DFT results

VASP (PBEsol, Makov-Payne) run on F (CN = 3) neighboring Si in the HfO2 lattice with Δμ(O) set to −3 eV finished: depth of the first electron = 0.377 eV, optical depth of the first electron = 2.12 eV, binding energy = 0.346 eV